{"compound": "monoclinic potassium bismuth tungstate (KBiW2O8)", "space_group": "C2/c, #15", "system": "at T = 600 K", "method": "r²SCAN", "third- to second-order force ratio F_3/F_2 in percent at classical thermal displacements": 21, "percentage share of four-phonon interactions in the scattering of heat-conducting phonons": 23, "wave-like tunneling share of κ_L in percent": 53}
{"compound": "LaTaN3", "space_group": "Cm", "system": "at 600 K", "method": "r²SCAN", "third- to second-order force ratio F_3/F_2 in percent at classical thermal displacements": 19, "percentage share of four-phonon interactions in the scattering of heat-conducting phonons": 7, "wave-like tunneling share of κ_L in percent": 12}
{"compound": "monoclinic BaP3", "space_group": "C2/m, #12", "system": "at T = 600 K", "method": "r2SCAN+rVV10", "third- to second-order force ratio F_3/F_2 in percent at classical thermal displacements": 25, "percentage share of four-phonon interactions in the scattering of heat-conducting phonons": 9, "wave-like tunneling share of κ_L in percent": 8}
{"compound": "cubic Fe13Ge3", "space_group": "Pm-3m, #221", "system": "at T = 300 K", "method": "r²SCAN", "third- to second-order force ratio F_3/F_2 in percent at classical thermal displacements": 15, "percentage share of four-phonon interactions in the scattering of heat-conducting phonons": 4}
{"compound": "NaS2", "space_group": "I-42d", "system": "at 300 K", "method": "r²SCAN", "third- to second-order force ratio F_3/F_2 in percent at classical thermal displacements": 26, "percentage share of four-phonon interactions in the scattering of heat-conducting phonons": 20, "wave-like tunneling share of κ_L in percent": 50}
{"compound": "hexagonal Sr3(BO3)As", "space_group": "P63/mmc, #194", "system": "at T = 600 K", "method": "r²SCAN", "third- to second-order force ratio F_3/F_2 in percent at classical thermal displacements": 20, "percentage share of four-phonon interactions in the scattering of heat-conducting phonons": 14, "wave-like tunneling share of κ_L in percent": 15}
{"compound": "La2Te4O11", "space_group": "C2/c", "system": "at 300 K", "method": "r²SCAN", "third- to second-order force ratio F_3/F_2 in percent at classical thermal displacements": 16, "percentage share of four-phonon interactions in the scattering of heat-conducting phonons": 15, "wave-like tunneling share of κ_L in percent": 27}
{"compound": "monoclinic MnPS4", "space_group": "C2/m, #12", "system": "at T = 600 K", "method": "r2SCAN+rVV10", "third- to second-order force ratio F_3/F_2 in percent at classical thermal displacements": 22, "percentage share of four-phonon interactions in the scattering of heat-conducting phonons": 11, "wave-like tunneling share of κ_L in percent": 3}
{"compound": "Ag2MnSnS4", "space_group": "Pmn21", "system": "at 300 K", "method": "r²SCAN", "third- to second-order force ratio F_3/F_2 in percent at classical thermal displacements": 23, "percentage share of four-phonon interactions in the scattering of heat-conducting phonons": 28, "wave-like tunneling share of κ_L in percent": 12}
{"compound": "trigonal SrNi2F6", "space_group": "P-31m, #162", "system": "at T = 300 K", "method": "r2SCAN+U", "third- to second-order force ratio F_3/F_2 in percent at classical thermal displacements": 22, "percentage share of four-phonon interactions in the scattering of heat-conducting phonons": 9, "wave-like tunneling share of κ_L in percent": 7}
{"compound": "Cu2ZnSiSeS3", "space_group": "Cm", "system": "at 300 K", "method": "r²SCAN", "third- to second-order force ratio F_3/F_2 in percent at classical thermal displacements": 20, "percentage share of four-phonon interactions in the scattering of heat-conducting phonons": 13, "wave-like tunneling share of κ_L in percent": 2}
{"compound": "brownmillerite Sr2In2O5", "space_group": "Ima2, #46", "system": "at T = 300 K", "method": "r²SCAN", "third- to second-order force ratio F_3/F_2 in percent at classical thermal displacements": 19, "percentage share of four-phonon interactions in the scattering of heat-conducting phonons": 8, "wave-like tunneling share of κ_L in percent": 19}
{"compound": "SmPS4", "space_group": "I41/acd", "system": "at 600 K", "method": "r²SCAN", "third- to second-order force ratio F_3/F_2 in percent at classical thermal displacements": 23, "percentage share of four-phonon interactions in the scattering of heat-conducting phonons": 11, "wave-like tunneling share of κ_L in percent": 26}
{"compound": "CdGe2O5", "space_group": "P-1", "system": "at 300 K", "method": "r²SCAN", "third- to second-order force ratio F_3/F_2 in percent at classical thermal displacements": 14, "percentage share of four-phonon interactions in the scattering of heat-conducting phonons": 13, "wave-like tunneling share of κ_L in percent": 13}
{"compound": "C54-titanium disilicide", "system": "at T = 300 K", "method": "r²SCAN", "third- to second-order force ratio F_3/F_2 in percent at classical thermal displacements": 14, "percentage share of four-phonon interactions in the scattering of heat-conducting phonons": 15, "wave-like tunneling share of κ_L in percent": 1}
{"compound": "rhombohedral tricalcium uranate (Ca3UO6)", "space_group": "R-3, #148", "system": "at T = 300 K", "method": "r²SCAN", "third- to second-order force ratio F_3/F_2 in percent at classical thermal displacements": 14, "percentage share of four-phonon interactions in the scattering of heat-conducting phonons": 3, "wave-like tunneling share of κ_L in percent": 7}
{"compound": "Ba2MnNbO6", "space_group": "C2/c", "system": "at 600 K", "method": "r2SCAN+U", "third- to second-order force ratio F_3/F_2 in percent at classical thermal displacements": 21, "percentage share of four-phonon interactions in the scattering of heat-conducting phonons": 8, "wave-like tunneling share of κ_L in percent": 23}
{"compound": "TlTaWO6", "space_group": "Ima2", "system": "at 300 K", "method": "r²SCAN", "third- to second-order force ratio F_3/F_2 in percent at classical thermal displacements": 13, "percentage share of four-phonon interactions in the scattering of heat-conducting phonons": 14, "wave-like tunneling share of κ_L in percent": 33}
{"compound": "Ni4Ge3Si", "space_group": "P21/m", "system": "at 600 K", "method": "r²SCAN", "third- to second-order force ratio F_3/F_2 in percent at classical thermal displacements": 28, "percentage share of four-phonon interactions in the scattering of heat-conducting phonons": 8, "wave-like tunneling share of κ_L in percent": 13}
{"compound": "rhombohedral Ba7Pt(BO3)6", "space_group": "R-3, #148", "system": "at T = 600 K", "method": "r²SCAN", "third- to second-order force ratio F_3/F_2 in percent at classical thermal displacements": 20, "percentage share of four-phonon interactions in the scattering of heat-conducting phonons": 19, "wave-like tunneling share of κ_L in percent": 43}
{"compound": "NaCl-type terbium monosulfide", "system": "at T = 600 K", "method": "r²SCAN", "third- to second-order force ratio F_3/F_2 in percent at classical thermal displacements": 24, "percentage share of four-phonon interactions in the scattering of heat-conducting phonons": 48, "wave-like tunneling share of κ_L in percent": 1}
{"compound": "monoclinic AgBiO2", "space_group": "P21/m, #11", "system": "at T = 600 K", "method": "r2SCAN+rVV10", "third- to second-order force ratio F_3/F_2 in percent at classical thermal displacements": 26, "percentage share of four-phonon interactions in the scattering of heat-conducting phonons": 19, "wave-like tunneling share of κ_L in percent": 17}
{"compound": "CaMg14CoO16", "space_group": "P4/mmm", "system": "at 600 K", "method": "r2SCAN+U", "third- to second-order force ratio F_3/F_2 in percent at classical thermal displacements": 18, "percentage share of four-phonon interactions in the scattering of heat-conducting phonons": 8}
{"compound": "trigonal BaGeIrO6", "space_group": "P312, #149", "system": "at T = 600 K", "method": "r²SCAN", "third- to second-order force ratio F_3/F_2 in percent at classical thermal displacements": 20, "percentage share of four-phonon interactions in the scattering of heat-conducting phonons": 11, "wave-like tunneling share of κ_L in percent": 10}